Compound, Space group, Method, Result
Pb4CoDy2, "P4/nmm, no. 129", DFT-PBE, lattice parameter along the a axis 7.525 Å; lattice constant c 6.742 Å
GaInCu2O4, "P2/m, no. 10", DFT-PBEsol, "Voigt–Reuss–Hill shear modulus 47.19 GPa; polycrystalline Young's modulus (Hill) 128.0 GPa; Poisson's ratio (Voigt–Reuss–Hill average) 0.356; longitudinal sound speed in the polycrystalline material 5.765 km s⁻¹; speed of sound (shear waves, polycrystal) 2.726 km s⁻¹"